Simulation summary

[DFT-r2SCAN] (100)-oriented IrNb surface (No. 51), 13.7 Å film: mean distance to the nearest neighbour = 2.680 Å, distance between the film's outermost nuclei = 11.66 Å, shortest distance between two atoms = 2.649 Å
[DFT-PBEsol] Au8Sb, slab cut parallel to the (110) plane, about 13 Å thick, with Cu for the outermost Au: mean distance to the nearest neighbour = 2.634 Å, height between the outermost atoms = 9.745 Å, distance from a replaced site to the nearest atom of the rest of the film = 2.553 Å
[DFT-r2SCAN] Mg3PdCu (Cmcm), (100) surface, 6.7 Å film: mean distance to the nearest neighbour = 2.655 Å, distance between the film's outermost nuclei = 4.671 Å, shortest distance between two atoms = 2.563 Å
[DFT-PBEsol] MgZrNi2, (010) film, about 10 Å thick (on the ordered crystal's own axes), with In for the outermost Mg: mean distance to the nearest neighbour = 2.509 Å, height between the outermost atoms = 8.380 Å, distance from a replaced site to the nearest atom of the rest of the film = 2.632 Å
[DFT-r2SCAN] (110)-oriented Au4PtY5 surface (No. 123), 5.0 Å film: mean distance to the nearest neighbour = 2.857 Å, distance between the film's outermost nuclei = 2.595 Å, shortest distance between two atoms = 2.772 Å
[DFT-PBEsol] (10-10)-oriented Co5Ir surface (No. 189), 15.1 Å film: mean distance to the nearest neighbour = 2.442 Å, distance between the film's outermost nuclei = 13.65 Å, shortest distance between two atoms = 2.342 Å
[DFT-r2SCAN] (001)-oriented GaPdY surface (No. 62), 3.8 Å film: mean distance to the nearest neighbour = 2.574 Å, distance between the film's outermost nuclei = 2.695 Å, shortest distance between two atoms = 2.543 Å
[DFT-r2SCAN] (110)-oriented Al2CuRu surface (No. 225), 8.4 Å film: mean distance to the nearest neighbour = 2.520 Å, distance between the film's outermost nuclei = 6.458 Å, shortest distance between two atoms = 2.478 Å
[DFT-r2SCAN] (001)-oriented Nb2Ti2C3 surface (No. 12), 15.8 Å film: mean distance to the nearest neighbour = 2.108 Å, distance between the film's outermost nuclei = 14.23 Å, shortest distance between two atoms = 2.036 Å
[DFT-HSE06] CaHfO3 (R-3), (10-11) surface, 9.1 Å film: mean distance to the nearest neighbour = 2.043 Å, distance between the film's outermost nuclei = 8.533 Å, shortest distance between two atoms = 1.898 Å
[DFT-PBEsol] Ru3Ti5, slab cut parallel to the (110) plane, about 9 Å thick, with Ni for the outermost Ru: mean distance to the nearest neighbour = 2.472 Å, height between the outermost atoms = 6.461 Å, distance from a replaced site to the nearest atom of the rest of the film = 2.426 Å
[DFT-PBEsol] (11-20)-oriented AuNiMn4N2 surface (No. 187), 5.6 Å film: mean distance to the nearest neighbour = 2.022 Å, distance between the film's outermost nuclei = 4.294 Å, shortest distance between two atoms = 1.856 Å
[DFT-r2SCAN] (001)-oriented In6Zr5Hf surface (No. 71), 13.2 Å film: mean distance to the nearest neighbour = 3.100 Å, distance between the film's outermost nuclei = 11.26 Å, shortest distance between two atoms = 3.057 Å
[HSE06+D3] ZrS2I2 (No. 2), free-standing 2D crystal, 2 layers: mean distance to the nearest neighbour = 2.510 Å, height between the outermost atoms = 11.04 Å, mean spacing of the layers = 7.097 Å
[DFT-PBEsol] (100)-oriented AgAuMn surface (No. 107), 8.3 Å film: mean distance to the nearest neighbour = 2.692 Å, distance between the film's outermost nuclei = 6.766 Å, shortest distance between two atoms = 2.650 Å
[DFT-r2SCAN] ScBiSe3 (P21/m), (010) surface, 7.9 Å film: mean distance to the nearest neighbour = 2.606 Å, distance between the film's outermost nuclei = 7.039 Å, shortest distance between two atoms = 2.547 Å